Calculated properties

At the r2SCAN-D4//ωB97X-D3(BJ) level, gaseous SbI (name: antimony monoiodide) (remark: not checked against measurements; probably a little low, as the bonds to iodine come out too short) shows a vertical electron affinity of 1.44 eV and a vertical detachment energy (VDE) of the anion of 1.59 eV.
At the B2GP-PLYP-D3(BJ)//ωB97X-D3(BJ) level, gaseous LaCp (name: (cyclopentadienyl)lanthanum) (remark: not checked against measurements; a ground state's spin is unsure; spin-contaminated) shows a vertical electron affinity of 0.52 eV and an AEA of 0.55 eV.
At the PBE0-D3(BJ)//ωB97X-D3(BJ) level, gaseous SrI2 (name: strontium diiodide) (remark: not checked against measurements; probably a little low, as the bonds to iodine come out too short) shows a vertical electron affinity of 1.10 eV and a vertical detachment energy (VDE) of the anion of 1.40 eV.
According to r2SCAN-D4//ωB97X-D3(BJ), gaseous InI (name: indium monoiodide) (remark: not checked against measurements; probably a little low, as the bonds to iodine come out too short) has a vertical electron affinity of 0.61 eV and a vertical detachment energy (VDE) of the anion of 0.77 eV.
According to PBE0-D3(BJ)//ωB97X-D3(BJ), gaseous IrO (name: iridium monoxide) (remark: not checked against measurements; includes a large, rough spin-orbit shift; a ground state's spin is unsure) has a vertical electron affinity of 1.97 eV and an AEA of 1.97 eV.
At the r2SCAN-D4//ωB97X-D3(BJ) level, gaseous ScF (name: scandium monofluoride) (remark: not checked against measurements) shows a vertical electron affinity of 0.75 eV, an AEA of 0.79 eV and a vertical detachment energy (VDE) of the anion of 0.89 eV.
At the ωB97M-V//ωB97X-D3(BJ) level, gaseous Mo(CO)(CNMe) (name: carbonyl(methyl isocyanide)molybdenum) (remark: not checked against measurements; a ground state's spin is unsure; spin-contaminated) shows a vertical electron affinity of 0.65 eV.
At the PBE0-D3(BJ)//ωB97X-D3(BJ) level, gaseous Ru(allyl) (name: (allyl)ruthenium) (remark: not checked against measurements; lacks the spin-orbit correction) shows a vertical electron affinity of 0.37 eV.